Calculated properties

[r2SCAN] wurtzite gallium mononitride, point defect V_{Ga}, total magnetic moment 0 μB for q = +1 and 1 μB for q = 0, metastable configuration at q = 0 (remark: the spin is unsure; may be a broken-symmetry spin state; such barriers missed their lab check, and real ones can be far lower): Marcus electron-capture barrier, q = +1 = 2.31 eV, classical hole-capture energy barrier from the crossing of the configuration-coordinate curves, initial charge 0 = 0.02 eV, Marcus hole-capture barrier, q = 0 = 0.02 eV
[HISS] monoclinic gallium sesquioxide, point defect V_{Ga}, 4-fold O-coordinated Ga site, mean distance 1.84 Å, total magnetic moment 1 μB for q = -2 and 0 μB for q = -3, metastable configuration for q = -2 (remark: one charge is never the lowest (negative U); the carrier changes its orbital on the way; the host also self-traps holes; such barriers missed their lab check, and real ones can be far lower): Marcus hole-capture barrier, q = -3 = 0.15 eV
[HSE06] diamond cubic Si (Fd-3m), interstitial N, net spin 1 μB at charge 0 and 0 μB at charge -1, in a metastable form at charge 0 (remark: such barriers missed their lab check, and real ones can be far lower): Marcus electron-capture barrier, q = 0 = 0.74 eV
[HSE06] carbon (Fd3̄m), (V_{C} + Ge_{C}) complex, total magnetization (μB): 1 for q = +1, 2 for q = 0 (remark: such barriers missed their lab check, and real ones can be far lower): Marcus hole-capture barrier, q = 0 = 0.37 eV
[HSE06] cubic diindium trioxide, point defect S_{O}, total magnetization (μB): 0 for q = +2, 1 for q = +1 (remark: one charge is never the lowest (negative U); from an extrapolated curve; such barriers missed their lab check, and real ones can be far lower): Marcus electron-capture barrier, q = +2 = 0.31 eV
[HISS] alpha-Al2O3 (R-3c), interstitial C, net spin 1 μB at charge +3 and 0 μB at charge +2 (remark: the same atoms are lower as another defect; such barriers missed their lab check, and real ones can be far lower): Marcus electron-capture barrier, q = +3 = 1.16 eV, classical hole-capture energy barrier from the crossing of the configuration-coordinate curves, initial charge +2 = 0.03 eV, Marcus hole-capture barrier, q = +2 = 0.01 eV
[HISS] monoclinic zirconium(IV) oxide (P2₁/c), point defect Re_{Zr}, total magnetic moment 2 μB for q = -1 and 1 μB for q = -2, metastable configuration at q = -1 (remark: one charge is never the lowest (negative U); the spin is unsure; a lower electronic state was found; the carrier changes its orbital on the way; such barriers missed their lab check, and real ones can be far lower): Marcus electron-capture barrier, q = -1 = 0.14 eV
[HSE06] beta-trisilicon tetranitride, point defect Au_{Si}, total magnetic moment 0 μB for q = -1 and 1 μB for q = -2, metastable configuration at q = -1 (remark: a lower electronic state was found; such barriers missed their lab check, and real ones can be far lower): Marcus hole-capture barrier, q = -2 = 0.84 eV